We ran PBEsol ΔSCF on r2SCAN+rVV10 geometries on a surface Hf atom (bonded to 6 O, and to Si of the adsorbate; 1.1 Å below the adsorbate-free surface's top heavy atom) beside the adsorbed product of the step SiCl3* → SiCl2* + Cl* (earlier: Si2Cl6 dissociates at its bond to SiCl3; SiCl3 = trichlorosilyl) on HfO2(-111) (monoclinic, clean surface) (coverage 0.76 per nm²) (remark: its lab check passed, but had no case like this; the product may have lower forms; less sure for a transition metal in a compound) and found that its E_B(Hf 4f7/2) − E_B(substrate Hf 4f7/2) is 0.00 eV.